First-principles data

r²SCAN-L gives Pd₉Ag₂Sn intermetallic (P4/mmm) a DOS within ~0.4 eV of EF of 0.837 states/eV per atom.
r2SCAN meta-GGA gives the neutral Geᵢ defect in yttrium zinc germanide (Y₂Zn₆Ge₃) (P31m) (supercell size: 33 atoms) a DOS within ~0.4 eV of EF of 0.211 states/eV per atom.
r²SCAN+SOC predicts that the Zn_Pt defect in Ti₂Pt₃Cu₃ intermetallic (R32) (1 out of 12) has a DOS within ~0.4 eV of EF of 0.324 states/eV per atom.
r²SCAN+D3(BJ)+SOC gives the Ti_Zr defect in zirconium telluride (ZrTe₃) (P2₁/m) (1 out of 8) a DOS within ~0.4 eV of EF of 0.278 states/eV per atom.
DFT-LDA predicts that the In_Hf defect (8-fold site) in hafnium germanide (Hf₅Ge₃) (P6₃/mcm) (1 out of 20) has a DOS within ~0.4 eV of EF of 0.561 states/eV per atom.
r²SCAN+SOC gives a neutral Rh interstitial in Mg3Ir2RhSn3 (P-62m) (27-atom cell) a DOS within ~0.4 eV of EF of 0.436 states/eV per atom.
optPBE-vdW gives Zr₄Zn₂ON (Amm2) a DOS within ~0.4 eV of EF of 0.531 states/eV per atom and a mixing enthalpy with respect to Cmcm Zr₂ZnO and Cmcm Zr₂ZnN of 0.950 meV atom⁻¹.
HSE06 hybrid DFT gives the Sn_Pb defect in lanthanum lead antimonide (La₅Pb₃Sb) (P6₃/mcm) (8.33% Sn doping) a DOS within ~0.4 eV of EF of 0.494 states/eV per atom.